Simulation summary

- OsAl (Pm-3m, #221), Ta incorporated on the Al sublattice (Ta_Al), rich limits from the elemental reference phases or the onset of spontaneous vacancy formation, neglecting secondary compound phases: RPBE on r2SCAN geometries (remark: not checked against measurements) Ta impurity formation energy in the Os-rich limit, referenced to bulk Ta -1.39 eV, Ta impurity formation energy in the Al-rich limit, referenced to bulk Ta -0.67 eV